{"formula": "Ba3Ti4O9", "sg": "R-3m", "case": "neutral Ti vacancy (site 2 of 2), 32-atom cell", "xc": "r2SCAN meta-GGA", "DOS near EF (about ±0.4 eV) [states/eV per atom]": 0.218, "spin polarization near the Fermi level [%]": 70.97, "total spin moment per cell [μ_B]": 4, "maximum spin magnetic moment on a single atom [μ_B]": 0.602}
{"formula": "Pt₂PdAl", "sg": "Fmmm", "case": "Ga_{Al}, 1 out of 8", "xc": "DFT (PBEsol)", "DOS near EF (about ±0.4 eV) [states/eV per atom]": 0.559}